| formula | space group | system | method | density of states within about 0.4 eV of the Fermi level [states/eV per atom] |
|---|---|---|---|---|
| CaPt4Si2 | #136 | neutral platinum-site vacancy (V_{Pt}), cell size N_atoms = 28 | AM05 | 0.400 |
| corundum-type Ti2O3 | R-3c | Al substituting for Ti, 1 in 16 | v2-sregTM | 0.483 |